Computed values

formula & symmetry & case & theory & result \\
\hline
monoclinic Fe8CoNi7 & P2/m & - & MACE-MPA-0 (machine-learned potential) & energy of formation 0.0 eV/atom \\
monoclinic GaAlN2 & Cm & In_Al (site 1 of 3), 1 of 9 replaced & HSE06@PBE & theoretical widest gap near the Fermi level 3.869 eV; theoretical gap between filled and empty levels 3.869 eV \\
fcc Ru & - & V_Ru^0, simulation box of 27 atoms & r2SCAN & mean outward shift of the defect site's first shell of neighbours 0.031 Å; largest shift of a host atom 0.031 Å \\
tetragonal BaSrHf2O6 & I-42m & - & PBEsol & volume 14 Å³/atom \\